{"formula": "Nb₂VC₃", "sg": "No. 12", "case": "(1 0 1̄) surface, slab: large", "xc": "r2SCAN", "adsorption energy of F by r2SCAN [eV]": -1.302}
{"formula": "Fe₇Co₂", "sg": "No. 164", "case": "(112̄0) surface", "xc": "r2SCAN", "adsorption energy of F by r2SCAN [eV]": -1.368}
{"formula": "ScZr₂Si₂", "sg": "No. 127", "case": "(0 0 1) surface, slab: large", "xc": "r2SCAN", "adsorption energy of F by r2SCAN [eV]": -2.942}
{"formula": "HfZr₄N₅", "sg": "No. 87", "xc": "r2SCAN", "adsorption energy of F by r2SCAN [eV]": -2.642}
{"formula": "HfFeAl", "sg": "No. 38", "case": "(0 1 0) surface, slab: large", "xc": "r2SCAN", "adsorption energy of F by r2SCAN [eV]": -2.478}
{"formula": "Mg2AuAl", "sg": "Cmcm", "case": "(001) surface", "xc": "r2SCAN", "adsorption energy of F by r2SCAN [eV]": -2.012}
{"formula": "SrCu₄Sn₂", "sg": "No. 140", "case": "(3 1 0) surface, slab: large", "xc": "r2SCAN", "adsorption energy of F by r2SCAN [eV]": -2.757}
{"formula": "B19 WIr", "sg": "No. 51", "case": "(0 1 0) surface, slab: large", "xc": "r2SCAN", "adsorption energy of F by r2SCAN [eV]": -1.54}
{"formula": "TiCu₂", "sg": "No. 63", "case": "(0 1 0) surface, slab: large", "xc": "r2SCAN", "adsorption energy of F by r2SCAN [eV]": -1.883}
{"formula": "alpha-zirconium", "sg": "No. 194", "xc": "r2SCAN", "adsorption energy of F by r2SCAN [eV]": -3.05}
{"formula": "CaAl₂Ge₂", "sg": "No. 164", "case": "(101̄1) surface", "xc": "r2SCAN", "adsorption energy of F by r2SCAN [eV]": -1.724}
{"formula": "Mo5Ge3", "sg": "I4/mcm", "xc": "r2SCAN", "remark": "−1.55 eV and −1.50 eV on other faces", "adsorption energy of F by r2SCAN [eV]": -1.241}